DFT results

At the r2SCAN+rVV10//rev-vdW-DF2 level, *NHN → *N₂ + *H over Mo(321) (remark: the same calculation in rev-vdW-DF2 missed its lab check) shows an activation barrier from the adsorbed reactant of 0.62 eV. According to rev-vdW-DF2, *CH₃CH₂CH₂ → *CH₃CH₂CH + *H over Ru(101̄1) (remark: this method missed its lab check) has an activation barrier from the adsorbed reactant of 0.42 eV. According to RPBE//rev-vdW-DF2, the reaction Sc(MeCp)3* → Sc(cyclo[C(CH2)CHCHCHCH])(MeCp)2* + H* on Al/Sc-terminated Al3Sc(111) has an activation barrier from the adsorbed reactant of 1.27 eV and an energy of the transition state relative to the gas-phase reactant of 1.13 eV. At the RPBE//rev-vdW-DF2 level, the reaction Rh(cyclo[C(CH2)CHCHCHCH])* → Rh* + cyclo[C(CH2)CHCHCHCH]* on Rh(211) shows an activation barrier from the adsorbed reactant of 0.51 eV. According to optB88-vdW//rev-vdW-DF2, the reaction cyclo[CH(SiH)CHCHCHCH]* → cyclo[CH(Si)CHCHCHCH]* + H* on Si-terminated C49-TiSi2(021) (axes a < c < b) (remark: the same calculation in rev-vdW-DF2 missed its lab check) has an activation barrier from the adsorbed reactant of 0.67 eV. At the optB88-vdW//rev-vdW-DF2 level, Ir(acac)2* → Ir(CH₃C(O)CC(CH₃)O)(acac)* + H* on Ir(111) (acac: acetylacetonate) (remark: the same calculation in rev-vdW-DF2 missed its lab check) shows an activation barrier from the adsorbed reactant of 0.87 eV.